Calculations on HfTiGe2 (space group Pmma) (+2.4% biaxial strain in the (001) plane) with PBEsol yield a longest Ge bond length in the first coordination shell of 3.014 angstrom and a strain along the (001) plane normal of -3.495 %.
With PBE, we obtain for Sn₂SiGeO₈ (space group Immm, #71) (+2% biaxial strain in the (001) plane) a longest Ge bond length in the first coordination shell of 2.016 angstrom and a strain along the (001) plane normal of -0.443 %.
With PBEsol, we obtain for Ti₅Nb₅Ge₆ (space group Amm2, #38) a longest Ge bond length in the first coordination shell of 3.160 angstrom.
Calculations on SnSi3CGe3 (space group Amm2) (-2% uniaxial strain along [010]) with PBEsol yield a longest Ge bond length in the first coordination shell of 2.651 angstrom.
Calculations on ordered Sn₀.₅Ge₀.₅ (space group Imm2, #44) with r2SCAN yield a longest Ge bond length in the first coordination shell of 2.655 angstrom.
With PBE, we obtain for ordered PbGe₀.₅Si₂.₅ (space group Cmm2, #35) a longest Ge bond length in the first coordination shell of 2.695 angstrom.
Calculations on GeSi2O6 (space group C222) with r2SCAN yield a longest Ge bond length in the first coordination shell of 1.727 angstrom.
Calculations on Mo10Ge3Si3 (space group Fmm2) (-0.8% uniaxial strain along [100]) with PBE yield a longest Ge bond length in the first coordination shell of 2.832 angstrom and an average transverse strain of 0.193 %.
Calculations on Pd₅PtGe₃ (space group Amm2, #38) (-1.5% biaxial strain in the (001) plane) with PBEsol yield a longest Ge bond length in the first coordination shell of 2.769 angstrom and a strain along the (001) plane normal of 2.155 %.
With PBEsol, we obtain for ordered Ge₀.₂₅Si₀.₇₅O₂ (space group Cmmm, #65) (+1% biaxial strain in the (001) plane) a longest Ge bond length in the first coordination shell of 1.920 angstrom and a strain along the (001) plane normal of -0.531 %.
Calculations on ordered Ge₀.₅Si₀.₅O₂ (space group C222₁, #20) (+1% biaxial strain in the (001) plane) with PBEsol yield a longest Ge bond length in the first coordination shell of 1.745 angstrom and a strain along the (001) plane normal of -0.144 %.
Calculations on Ge3Si3N8 (space group Imm2) (+1.5% biaxial strain in the (001) plane) with LDA yield a longest Ge bond length in the first coordination shell of 1.986 angstrom and a strain along the (001) plane normal of -1.156 %.
Calculations on ordered Ge₀.₅Si₂.₅N₄ (space group Pm, #6) (-2.25% biaxial strain in the (100) plane) with LDA yield a longest Ge bond length in the first coordination shell of 1.818 angstrom and a strain along the (100) plane normal of 1.746 %.
With r2SCAN, we obtain for RhGe (space group Pnma, #62) (+0.8% uniaxial strain along [100]) a longest Ge bond length in the first coordination shell of 2.866 angstrom and an average transverse strain of -0.359 %.
With PBE, we obtain for GeSi₂ (space group Cm, #8) (+0.8% uniaxial strain along [010]) a longest Ge bond length in the first coordination shell of 2.485 angstrom and an average transverse strain of -0.136 %.
Calculations on ZrGeSi2O8 (space group C2/m) (+1.6% biaxial strain in the (001) plane) with r2SCAN yield a longest Ge bond length in the first coordination shell of 1.945 angstrom and a strain along the (001) plane normal of -1.574 %.
Calculations on SnGeSi2O8 (space group Immm) (+2% uniaxial strain along [100]) with r2SCAN yield a longest Ge bond length in the first coordination shell of 1.985 angstrom and an average transverse strain of -0.612 %.
Calculations on orthorhombic GeS (space group Pnma) (-1% uniaxial strain along [010]) with rev-vdW-DF2 yield a longest Ge bond length in the first coordination shell of 2.467 angstrom and an average transverse strain of 0.590 %.
Calculations on Ge5C3 (space group Amm2) with PBE yield a longest Ge bond length in the first coordination shell of 2.139 angstrom.
Calculations on NaGe₂N₃ (space group Cmc2₁, #36) with PBE yield a longest Ge bond length in the first coordination shell of 1.898 angstrom.
Calculations on α-GeSe with rVV10 yield a longest Ge bond length in the first coordination shell of 2.640 angstrom.
Calculations on PtNi7Ge7Si (space group Cm) (-1.6% biaxial strain in the (001) plane) with PBEsol yield a longest Ge bond length in the first coordination shell of 2.810 angstrom and a strain along the (001) plane normal of 1.740 %.
With LDA, we obtain for Ge8Si7C (space group Cm) (at 2 GPa) a longest Ge bond length in the first coordination shell of 2.436 angstrom and a volume change of -2.084 %.
With PBE, we obtain for ordered TiGe₀.₂₅Si₁.₇₅ (space group C2, #5) (+1.2% uniaxial strain along [001]) a longest Ge bond length in the first coordination shell of 2.812 angstrom and an average transverse strain of -0.188 %.
Calculations on YInGeSiO₇ (space group P1, #1) (-1% biaxial strain in the (001) plane) with PBE yield a longest Ge bond length in the first coordination shell of 1.776 angstrom and a strain along the (001) plane normal of 0.928 %.
Calculations on IrNi3Ge2Si2 (space group Pm) (+3% biaxial strain in the (100) plane) with PBEsol yield a longest Ge bond length in the first coordination shell of 2.829 angstrom and a strain along the (100) plane normal of -2.668 %.
With PBE, we obtain for W₃GeSi₅ (space group Imm2, #44) (+0.8% biaxial strain in the (001) plane) a longest Ge bond length in the first coordination shell of 2.705 angstrom and a strain along the (001) plane normal of -0.275 %.
With r2SCAN, we obtain for NiGe₂ (space group Cmce, #64) (-1% biaxial strain in the (001) plane) a longest Ge bond length in the first coordination shell of 3.081 angstrom and a strain along the (001) plane normal of 0.707 %.
With PBEsol, we obtain for Ti4Ni4GeSi3 (space group Pm) (at 12 GPa) a longest Ge bond length in the first coordination shell of 2.582 angstrom and a volume change of -5.621 %.
With PBE, we obtain for GeSiCSn (space group Pmm2, #25) a longest Ge bond length in the first coordination shell of 2.727 angstrom.
With rev-vdW-DF2, we obtain for ordered Sn₀.₅Ge₀.₅Se (space group Pmn2₁, #31) a longest Ge bond length in the first coordination shell of 2.638 angstrom.
With PBEsol, we obtain for Na₂CoGeO₄ (space group Pmn2₁, #31) (-1% biaxial strain in the (100) plane) a longest Ge bond length in the first coordination shell of 1.790 angstrom and a strain along the (100) plane normal of 0.699 %.